DFT-r2SCAN run on tetragonal ordered Cr2As0.5P0.5 (space group P4/nmm, No. 129), 2:2 superlattice (remark: not the ground state) finished: density of states within about 0.4 eV of the Fermi level = 0.596 states/eV per atom, spin polarisation near the Fermi level = -5.49 %, largest spin moment on one atom = 3.428 μB
mBEEF run on orthorhombic Au2Ti (space group Cmcm, No. 63) finished: density of states within about 0.4 eV of the Fermi level = 0.636 states/eV per atom, spin polarisation near the Fermi level = 16.30 %, largest spin moment on one atom = 0.843 μB
v2-sregTM run on monoclinic Sr2AgMg (space group P21/m, No. 11) finished: density of states within about 0.4 eV of the Fermi level = 0.818 states/eV per atom
r2SCAN+rVV10 run on orthorhombic ordered Ta0.5Nb0.5N (space group Pmma, No. 51), 1:1 superlattice finished: density of states within about 0.4 eV of the Fermi level = 0.175 states/eV per atom
r2SCAN+rVV10 run on rhombohedral BaLa2Fe (space group R3m, No. 160) finished: density of states within about 0.4 eV of the Fermi level = 1.178 states/eV per atom
r2SCAN+rVV10 run on tetragonal Ru2CuAl2 (space group I4mm, No. 107) finished: density of states within about 0.4 eV of the Fermi level = 0.836 states/eV per atom
HSEsol run on α-MoB2 (space group P6/mmm, No. 191) finished: density of states within about 0.4 eV of the Fermi level = 0.396 states/eV per atom
DFT-HSE06 run on trigonal LiYbAg2SbP (space group P-3m1, No. 164), 2:2 superlattice finished: density of states within about 0.4 eV of the Fermi level = 0.381 states/eV per atom
DFT-r2SCAN run on orthorhombic Co2CuSn (space group Amm2, No. 38) finished: density of states within about 0.4 eV of the Fermi level = 0.864 states/eV per atom, spin polarisation near the Fermi level = -59.89 %, largest spin moment on one atom = 1.631 μB
HISS+SOC run on tetragonal SrAlBi2 (space group P4/mmm, No. 123) finished: density of states within about 0.4 eV of the Fermi level = 0.362 states/eV per atom
WC+SOC run on trigonal In4Bi (space group P-3m1, No. 164) (remark: doubtful: differences from other cells or methods may come from unequal k-meshes, smearings or other settings) finished: density of states within about 0.4 eV of the Fermi level = 0.471 states/eV per atom
DFT (LDA) run on tetragonal HfTiGe (space group P4/mbm, No. 127), 1:1 superlattice (remark: doubtful: the average over energy may be far from the value at the Fermi level itself, and can even change the other way) finished: density of states within about 0.4 eV of the Fermi level = 0.570 states/eV per atom